Computed values

compound & symmetry & functional & remark & total magnetic moment per atom [μB/atom] & observed \\
\hline
Ca2PtO4 & Cmmm & HSE06 & - & 0.00 & - \\
He$_2$Ba$_2$CuScO$_4$ & #123 & r2SCAN & - & 0.00 & - \\
Fe29InO40 & I-4 & r2SCAN+U & - & 0.67 & - \\
Nb$_3$SeS$_3$ & #176 & r2SCAN+D4 & - & 0.00 & - \\
W15Mo16Cr & F-43m & r2SCAN & - & 0.00 & - \\
Y$_{27}$CN$_{26}$ & #225 & r2SCANh & the magnetic order is undecided & 0.01 & - \\
InHf$_2$ & #140 & r2SCAN & - & 0.00 & - \\
Ba3Rh7B2 & R-3m & r2SCAN & - & 0.00 & - \\
Sn$_2$Ni$_4$Sr & #140 & LDA & - & 0.00 & - \\
Ta$_3$ScO$_9$ & #11 & r2SCAN+rVV10 & - & 0.00 & - \\
ScBC & #194 & r2SCAN & - & 0.00 & - \\
AgCa$_{16}$Si$_7$O$_{32}$ & #8 & r2SCAN & the magnetic order is undecided & 0.05 & - \\
BaLa3MgAlO8 & Amm2 & r2SCAN & - & 0.00 & - \\
Ga$_4$CdAs$_4$S & #82 & r2SCAN & - & 0.00 & - \\
W$_{17}$ZrSe$_{36}$ & #187 & r2SCAN+rVV10 & - & 0.00 & - \\
ordered Ag$_2$GaBSe$_{3.875}$S$_{0.125}$ & #1 & HSE06 & - & 0.00 & - \\
Nb$_2$LiS$_4$ & #164 & r2SCAN & - & 0.00 & - \\
Th3ScN & Pm-3m & r2SCAN & - & 0.00 & - \\
SrZn2O3 & Immm & r2SCAN & - & 0.00 & - \\
CaSb$_2$O$_6$ & #136 & HSE06 & - & 0.00 & - \\
CoLaO$_3$ & #62 & r2SCAN & - & 0.00 & CoLaO3 (phase not stated): saturation moment per atom = 0.14 μB (epitaxial film under tensile strain) \\
ordered ThSb$_{0.5}$P$_{0.5}$ & #166 & r2SCAN & - & 0.00 & - \\
Lu7Bi8RhO32 & C2 & B3LYP & - & 0.00 & - \\
NiSi$_{64}$ & #166 & r2SCANh & - & 0.00 & - \\